DFT results

HSE06 hybrid DFT run on Ba3TiTa2O9 (space group P-1) finished: theoretical E_gap = 0.27 eV